Simulation summary

a Ge dangling bond (backed by three Si) with added Cl near the interface of SiO2 on relaxed Si0.75Ge0.25(001) (0.6 angstroms inside the Si<sub>0.75</sub>Ge<sub>0.25</sub> from interface 2) was studied in HISS (remark: one site in one model; shallow levels aren't counted; a lower structure may be missing), where its stable charge across the gap of Si0.75Ge0.25 equals 0.00 e.

Within DFT-HSE06, C on Si's site near the interface of pseudomorphic Si0.75Ge0.25 on Si(001) (Si<sub>0.75</sub>Ge<sub>0.25</sub> side of interface 1, depth 2.1 Å, 4 Si first neighbours) (remark: one site in one model; shallow levels aren't counted) is found to have a stable charge across the gap of Si0.75Ge0.25 of 0.00 e.

B_Si near the interface of HfO<sub>2</sub>/SiO<sub>2</sub> on Si<sub>0.75</sub>Ge<sub>0.25</sub>(001) strained to the lattice constant of Si (interface 1 (upper (001) face of Si<sub>0.75</sub>Ge<sub>0.25</sub> under SiO<sub>2</sub>), 7.3 Å into Si<sub>0.75</sub>Ge<sub>0.25</sub>) was studied in TASK (remark: one site in one model; shallow levels aren't counted), where its stable charge across the gap of Si0.75Ge0.25 equals -1 e.